With HSE06@PBE, we obtain for K4P3Br3 (Cm) a calculated minimum direct energy gap of 2.667 eV.

With PBE0, we obtain for KCuTiN2 (P-4m2) ((001) biaxial strain, ε = +0.5%) a calculated minimum direct energy gap of 3.072 eV.